DFT results

| Compound | Symmetry | Functional | Result |
|---|---|---|---|
| Hf2CrIn | P4/mmm, tetragonal | DFT (r2SCAN) | density of states at the Fermi energy including spin-orbit interaction 0.52 per eV per atom |
| NiIr3 | Cmmm, orthorhombic | DFT (r2SCAN) | density of states at the Fermi energy including spin-orbit interaction 0.98 per eV per atom; spin-orbit-corrected cohesive energy E_coh 5.90 eV per atom |
| Cr2Ni6Pt | C2/m | DFT (r2SCAN) | density of states at the Fermi energy including spin-orbit interaction 1.13 per eV per atom; spin-orbit-corrected cohesive energy E_coh 4.42 eV per atom |
| Sc4Pd2Pt3 | C2/m, monoclinic | DFT (r2SCAN) | density of states at the Fermi energy including spin-orbit interaction 0.51 per eV per atom |
| Sr2Cu4AuSb3 | P-4m2, tetragonal | DFT (r2SCAN) | density of states at the Fermi energy including spin-orbit interaction 0.26 per eV per atom |
| HfZnIn | P-6m2, hexagonal | DFT (r2SCAN) | density of states at the Fermi energy including spin-orbit interaction 0.32 per eV per atom |
| Rb2U2TiS6 | C2/m, monoclinic | r2SCAN+rVV10 | density of states at the Fermi energy including spin-orbit interaction 0.34 per eV per atom |
| RbMnPu2Se4 | Cmcm, orthorhombic | r2SCAN+rVV10 | density of states at the Fermi energy including spin-orbit interaction 0.89 per eV per atom |
| PtAg3Zn4 | P4/mmm | DFT (r2SCAN) | density of states at the Fermi energy including spin-orbit interaction 0.24 per eV per atom |
| La4Pt3Si | Pmm2, orthorhombic | DFT (r2SCAN) | density of states at the Fermi energy including spin-orbit interaction 0.60 per eV per atom; spin-orbit-corrected cohesive energy E_coh 5.55 eV per atom |
| LaPt2Ga2 | P4/nmm | DFT (r2SCAN) | density of states at the Fermi energy including spin-orbit interaction 0.63 per eV per atom |
| Zr4AuInC2 | P-6m2, hexagonal | DFT (r2SCAN) | density of states at the Fermi energy including spin-orbit interaction 0.55 per eV per atom |
| NdAu3Al7 | R-3c, rhombohedral | DFT (r2SCAN) | density of states at the Fermi energy including spin-orbit interaction 0.18 per eV per atom |
| Rb12NpO7 | R-3, rhombohedral | r2SCAN+rVV10 | density of states at the Fermi energy including spin-orbit interaction 0.10 per eV per atom |
| SrRhPtSi2 | I-4m2 | DFT (r2SCAN) | density of states at the Fermi energy including spin-orbit interaction 0.56 per eV per atom |
| K2AgSn3S8 | R3m | r2SCAN+rVV10 | density of states at the Fermi energy including spin-orbit interaction 0.14 per eV per atom |
| TiNbVIr | F-43m, cubic | DFT (r2SCAN) | density of states at the Fermi energy including spin-orbit interaction 0.60 per eV per atom; spin-orbit-corrected cohesive energy E_coh 6.02 eV per atom |
| Tl3CrSe4 | I-43m, cubic | r2SCAN+rVV10 | density of states at the Fermi energy including spin-orbit interaction 0.18 per eV per atom |
| Y2IrGeSi | C2/m, monoclinic | DFT (r2SCAN) | density of states at the Fermi energy including spin-orbit interaction 0.41 per eV per atom |
| Sr3Rh2Pd2Sb4 | P-3m1, trigonal | r2SCAN+rVV10 | density of states at the Fermi energy including spin-orbit interaction 0.51 per eV per atom |
| Cs3Np2ZrSe6 | C2/m | r2SCAN+rVV10 | density of states at the Fermi energy including spin-orbit interaction 0.33 per eV per atom |
| HfTi2Zn | P4/mmm | DFT (r2SCAN) | density of states at the Fermi energy including spin-orbit interaction 0.76 per eV per atom; spin-orbit-corrected cohesive energy E_coh 4.29 eV per atom |
| TiPt2Cu | Pmmn, orthorhombic | DFT (r2SCAN) | density of states at the Fermi energy including spin-orbit interaction 0.43 per eV per atom; spin-orbit-corrected cohesive energy E_coh 5.50 eV per atom |
| La3Ir2Zn | Pnma, orthorhombic | DFT (r2SCAN) | density of states at the Fermi energy including spin-orbit interaction 0.80 per eV per atom; spin-orbit-corrected cohesive energy E_coh 4.95 eV per atom |
| Ta2RuB2 | P4/mnc, tetragonal | DFT (r2SCAN) | density of states at the Fermi energy including spin-orbit interaction 0.43 per eV per atom; spin-orbit-corrected cohesive energy E_coh 7.44 eV per atom |
| Hf3TaC2As2 | P3m1, trigonal | DFT (r2SCAN) | density of states at the Fermi energy including spin-orbit interaction 0.38 per eV per atom |
| CuAu8In2 | Immm | DFT (r2SCAN) | density of states at the Fermi energy including spin-orbit interaction 0.33 per eV per atom |
| Cs2RbOs3O12 | R-3m, rhombohedral | DFT (r2SCAN) | density of states at the Fermi energy including spin-orbit interaction 0.15 per eV per atom |
| Ca3Ir2As4 | C2/m, monoclinic | DFT (r2SCAN) | density of states at the Fermi energy including spin-orbit interaction 0.39 per eV per atom |
| Y2CuSb4 | P-4m2 | r2SCAN+rVV10 | density of states at the Fermi energy including spin-orbit interaction 0.32 per eV per atom |
| MoPd5Au4 | P4/mmm, tetragonal | DFT (r2SCAN) | density of states at the Fermi energy including spin-orbit interaction 0.54 per eV per atom |
| La6Sn2Ge | Amm2, orthorhombic | DFT (r2SCAN) | density of states at the Fermi energy including spin-orbit interaction 0.69 per eV per atom |